GW (G₀W₀@PBE) gives Sc₂S₂Se (space group I-4m2) (at 3 GPa) (remark: doubtful: the step to a band edge, which was taken from another method's bands, may not hold here) a calculated minimum direct energy gap of 1.462 eV.